Computed values

| Compound | Symmetry | Case | Theory | Remark | Top optical phonon [cm⁻¹] |
|---|---|---|---|---|---|
| Li4RaSb2 | R-3m | -0.5% biaxial strain in the (0001) plane | PET-MAD-S 1.6 (machine-learned potential) | without LO-TO splitting | 365 |